DFT results

[PET-OMat-S (machine-learned potential)] Co₃NiGeSi₃ in No. 6: atomic volume = 12 Å3/atom
[PBEsol] Ti2SiGe in Pmmm, Sb substituting for Ge, 25% Sb: length of lattice vector a = 3.639 Å, lattice parameter b = 3.767 Å, c lattice constant = 4.513 Å, average of the 12 shortest interatomic distances from the doping site = 2.869 Å, ΔV/V (per-atom volumes) = 3.923 %
[LDA] L12 Fe₃Ge, (111) slab, 4.1 Å film: magnetic moment per atom = 1.8 μB per atom
[PBEsol] SnGeO4 in P-421m, (100) surface, 6.9 Å film: surface energy γ = 1.1 J/m^2